DFT results

compound; space group; system; functional; remark; result
In-Ga-Zn oxide (amorphous, 2:1:1 metal atomic ratio); -; "O atom (bonded to 3 In; 3.47 Å from the defect) at an O vacancy with one H 2.6 Å away (charge -1; as H on metal; the missing O was bonded to 2 In and 2 Zn; the metals nearest to the vacant site are Zn at 1.6 Å, In at 1.9 Å, In at 2.1 Å, Zn at 2.5 Å and Zn at 3.5 Å)"; LAK on r2SCAN geometries; "such values missed their lab check; a learned potential made the glass; metals trap two of the electrons, and in HSE06 such forms are almost never as stable as charge +1"; ¹⁷O quadrupole coupling C_Q (eQV_zz/h) 4.15 MHz
metal-insulator-metal stack (monoclinic HfO2(010), W(110) electrodes, O excess of 5.6 atoms/nm²); -; "Hf atom (bonded to 6 O at 2.02 to 2.34 Å and 1 C at 2.23 Å; bonded to the added C; 3.1 Å into the monoclinic HfO2(010) from the electrode's outer plane) at C on O's site (1.5 Å outside the electrode's outer plane) in a stack"; r2SCAN; one small model of the interface; "Hf Bader charge (ground state) 2.60 e; electron accumulation on the atom upon its core ionization, counted over bands within approx. 1 eV of the Fermi level 0.37"
acetic acid adsorbed on AlN(0001), with three F for every four top Al atoms; -; coverage 1.00 × 10¹⁴ cm⁻², molecular state; r2SCAN+rVV10; "the slab has an unscreened polarization field; a bond of the surface opens"; "closest bonding distance of adsorbate O to surface Al 1.87 angstrom; length of the shortest O-H···F H-bond, measured from the adsorbate H atom to the acceptor 1.51 angstrom; largest adsorption-induced change in O-H bond length 0.068 angstrom; largest C-C bond length change, adsorbed minus free molecule -0.030 angstrom; largest adsorption-induced change in C-O bond length 0.026 angstrom"
GaSb; F-43m; Ge on Sb's site at the Ga core of the 30° Shockley partial, Burgers vector 1/6⟨112⟩, line along ⟨110⟩, glide plane (111), core structure: glide set, with its core atoms paired along the line, one defect per 17.3 Å of line; r2SCAN; "this method missed its lab check in Si; only the best place tried, as it's hardly bound or is repelled; includes the potential of a charged line, which depends on the cell"; defect–dislocation interaction energy at defect charge q = -1, with attraction counted as positive -0.04 eV
restructured form of amorphous InGaZnO4 with OH, subsequently with OH swapped for Br at 6.9/nm²; -; recoil ejection of InBr from the surface, kick along the outward surface normal applied to InBr as a unit, 3 In-O and 2 In-Br surface bonds, In 1.83 Å beneath the topmost atom, 1.16 nm² supercell, T = 0 K; r2SCAN; "not checked against measurements; a learned potential made the glass"; frozen-geometry removal energy E_rem of neutral InBr 6.59 eV
luzonite Ga3AlAs4; -; In substituting for Al (In_Al), atomically ordered alloy; DD-RSH-CAM; -; only stable charge state 0.00 e
surface-hydroxylated α-Al2O3(0001) with bridge-bonded OH at an areal density of 15.3 nm⁻²; -; "band of the bend of OH bonded to two Al and Ti (mixed with the bend of OH bonded to two Al; the 4th highest in wavenumber of 4 such; one mode per cell) at the reacting site after the step O-SiMe3* + TiCl4 → O-TiCl3* + SiMe3Cl (earlier: SiMe3(NMe2) binds at O-H and loses NMe2 as HNMe2), supercell cross-section 1.4 nm²"; r2SCAN+rVV10; "not checked against measurements; the product may have lower forms"; per-cell infrared absorption intensity for light polarized normal to the surface 0.2 km/mol
surface reaction CH3C(CH2)CH3* → CH3C(CH2)CH2* + H* over θ-CuAl2(101) (Al/Cu termination); -; -; RPBE//rev-vdW-DF2; -; E_a,app (from the gas-phase reactant) 0.93 eV
monoclinic HfO2; P21/c; In on Hf's site next to Sn on Hf's site, charge 0, spin 1/2, about C1 symmetry, nucleus: O with 2 Hf at 2.14 to 2.22 Å and 1 In at 2.22 Å, with the most spin; HSE06; a lower, rearranged state exists; p-orbital spin population in the atom's PAW sphere 0.668 electrons
the gas-phase protolysis WOF4 + HBr → WOBrF3 + HF; -; -; transition-state theory with Eckart tunneling on PW6B95-D3(BJ)//ωB97X-D3(BJ); the same calculation in ωB97M-V missed its lab check on rates; "base-10 logarithm of the limiting high-pressure rate constant k_∞ in cm³ molecule⁻¹ s⁻¹ at 100 °C -20.4; base-10 logarithm of the limiting high-pressure rate constant k_∞ in cm³ molecule⁻¹ s⁻¹ at 200 °C -18.9; base-10 logarithm of the limiting high-pressure rate constant k_∞ in cm³ molecule⁻¹ s⁻¹ at 300 °C -17.8; base-10 logarithm of the limiting high-pressure rate constant k_∞ in cm³ molecule⁻¹ s⁻¹ at 400 °C -17.1"
Ga3AlP4; P-43m, #215; F in an interstitial position (F_i), ordered alloy, under the most favorable growth conditions for the defect, Δμ_F = -4.67 eV relative to the elemental phase; r2SCAN with HSE06 band edges; "a lower state may be missing; not checked against measurements"; "E_f(q = +1, E_F = E_VBM) 2.53 eV; E_f(q = -1, E_F = E_VBM) 3.40 eV; defect formation energy with E_F halfway between the VBM and CBM 2.26 eV"
alpha-gallium nitride; -; Zn substituting for Ga (Zn_Ga); DD-RSH-CAM; "a further charge may be stable; this method missed its lab check"; most positive stable charge 1 e
(2×1) Ge(100) with one hydrogen atom chemisorbed on each atom of the surface dimers; -; etch step (*Ge)2(*GeH)Ge• + HCl(g) → (*Ge)2(*GeH)GeCl + H(g) (the dangling bond taking Cl from HCl), supercell cross-section 1.28 nm²; rev-vdW-DF2//r2SCAN+rVV10; not checked against measurements; "ΔE_ads prior to reaction (< 0 when bound) -0.24 eV; reaction energy from separated reactants to separated products 0.94 eV; ΔE_rxn from isolated reactants to adsorbed products (before desorption) 0.90 eV; E_des of the gaseous product 0.03 eV"
amorphous In-Zn oxide (In:Zn = 5:1); -; "O atom (neighbours Zn at 2.00 Å (which has 5 O), In at 2.09 Å (6 O), In at 2.12 Å (6 O); 2.66 Å from the defect) at an O vacancy (charge +2; the missing O was bonded to 4 In; nearest metals In at 2.0 Å, In at 2.5 Å, In at 2.9 Å, In at 3.0 Å and Zn at 3.2 Å), 1 eV broadening, energy scale calibrated to ZnO's measured peak"; r2SCAN with a full core hole; "such values missed their lab check; a learned potential made the glass; includes a lasting rearrangement of the glass"; "photon energy at which the O K-edge absorption cross section first reaches 0.25 Mb 530.92 eV; center of mass of the O K-edge XAS spectrum between 528 and 548 eV 538.30 eV; position of the 1st of 2 absorption peaks at the O K edge 533.0 eV; energy of the 2nd of 2 peaks in the O K-edge XANES 538.3 eV"
an extra Rh atom in amorphous MgAl2O4; -; charge 0, mean over cells' lowest sites; DD-PBE0 on r2SCAN geometries; "not checked against measurements; a learned potential made the glass"; solution energy with a gas-phase Rh atom as reference -1.15 eV
zircon-type ZrSiO4; -; F substituting for O adjacent to P substituting for Si (F_O–P_Si), q = +1, S = 1/2, approximate Cs symmetry; DD-PBE0 on HSE06 geometries; this charge is never the stable one; "total spin population on the F atoms 0.00 electrons; total spin population on the O atoms 0.45 electrons; total spin population on the P atoms 0.50 electrons; total spin population on the Si atoms 0.02 electrons; total spin population on the Zr atoms 0.03 electrons"
nickel disilicide (NiSi2); Fm-3m, #225; Al randomly substituted for Si, 12.1 defects per 100 lattice sites, i.e. 18% of the Si sublattice; PBEsol; -; "minimum Al–Al nearest-neighbor distance 2.66 angstrom; shortest Al–Ni distance 2.32 angstrom; shortest Al–Si distance 2.64 angstrom; minimum Ni–Ni nearest-neighbor distance 3.66 angstrom; shortest Ni–Si distance 2.26 angstrom; minimum Si–Si nearest-neighbor distance 2.63 angstrom"
a Ge dangling bond (backed by three Ge) near the interface of GeO2 on Ge(001); -; 1.5 Å into the Ge from interface 2, total charge 0, reaction: Ge• + H2O → Ge-OH + H; r2SCAN; "one path at one site in one model; the end is hardly a minimum; not checked against measurements"; reaction energy (negative = exothermic) 1.62 eV
clean Ta(110); -; "C atom (in CH2O; bonded to 2 H and O, and to 2 Ta of the surface) of the adsorbed product of the step OMe* → H2C=O* + H* (earlier: OMe is adsorbed alone), coverage 0.81 × 10¹⁴ cm⁻²"; PBEsol ΔSCF on r2SCAN+rVV10 geometries; the product may have lower forms; C 1s core-level binding energy (CLBE, Fermi-level reference, aligned to one measured peak) 285.36 eV
hydroxylated rutile SnO2(110) carrying 4.7 atop and 4.7 bridging OH per square nanometre, after 7.0 OH per square nanometre were swapped for Br; -; reaction OH(surface) + 1/2 Br2(g) → Br(surface) + 1/2 O2(g) + 1/2 H2(g), 1.29 nm^2 surface supercell; r2SCAN+rVV10; "not checked against measurements; sensitive to the slab's thickness"; cumulative average reaction energy up to this coverage, starting from zero 1.82 eV
vacant O site near the interface of the Hf0.5Zr0.5O2/SiO2 stack on the (001) face of Si; -; 0.1 Å into the amorphous Hf0.5Zr0.5O2 from interface 2, the first interface of SiO2 with Hf0.5Zr0.5O2, at a site bonded to 1 Si + 2 Zr, Fermi level at the VBM of Si, against O2 molecules; HSE06; "one site in one model; the defect moves or rebonds away from this site; includes a wider rearrangement of the stack; a lower state of another sort isn't counted; a lower structure may be missing; not checked against measurements"; formation energy, charge state +2 3.93 eV
zinc-blende InP; F-43m; As on In's site, charge +1, 1 unpaired electron, no free-carrier scattering, 1e20 defects/cm³; HSE06 (partly with r2SCAN force constants) + T-matrix and Boltzmann transport; "the same calculation in r2SCAN missed its lab check on dopants that give free carriers; the defect's scattering is probably a little low; leaves out scattering by the defect's spin or reorientation; from a small supercell, whose images affect the defect strongly"; "lattice thermal conductivity (T = 300 K, boundary mean free path Λ_b = 20 nm) 3.62 W/m·K; lattice thermal conductivity (T = 300 K, boundary mean free path Λ_b = 100 nm) 7.10 W/m·K; lattice thermal conductivity (T = 300 K, boundary mean free path Λ_b = 1000 nm) 11.8 W/m·K"
Co occupying Ni sites at a symmetric tilt boundary in CsCl-type NiAl (Σ = 5, boundary plane (210), tilt axis [001]); -; segregant areal density 1.36 nm^-2; RPBE; "not checked against measurements; the solute's site lies off the boundary plane"; segregation energy at the most favourable site relative to the corresponding bulk NiAl site, negative if bound 0.02 eV
a 3-atom Mg cluster on bare β-Si3N4(0001); -; lowest flat-lying form; r2SCAN+rVV10; the surface is metastable, as it has a lower form; "d_min(Mg-Mg) in the cluster 3.50 angstrom; nearest-neighbor distance to a surface N atom 2.08 angstrom; total Bader charge of the cluster 4.99 e; m_s of the cluster (Hirshfeld, net) 0.0 Bohr magnetons; E_adh, frozen free-cluster reference (positive = bound) 10.00 eV"